DFT results

When ordered LiW2O4I1.5Br3.5 (space group #2) is calculated with G0W0 with spin-orbit coupling, the calculated E_gap is 1.56 eV.
We ran HSE on Ca2GeSe4 (space group #62) and found that its calculated E_gap is 2.79 eV.
We ran HSE on LiScTi2O6 (space group #146) and found that its calculated E_gap is 5.22 eV.
When Ge3SiO8 (space group Immm) is calculated with DD-RSH-CAM with spin-orbit coupling, the calculated E_gap is 5.98 eV.
We ran r²SCAN on ordered CdSe0.5S0.5 (space group #160) and found that its calculated E_gap is 1.14 eV.
We ran HSE on Ba2PbTiO6 (space group #99) and found that its calculated E_gap is 2.41 eV.
When Li4Al3Ge3Nb5O25 (space group #1) is calculated with HSE, the calculated E_gap is 3.33 eV.
We ran HSE on BiMg2AlTe2 (space group #156) and found that its calculated E_gap is 1.19 eV.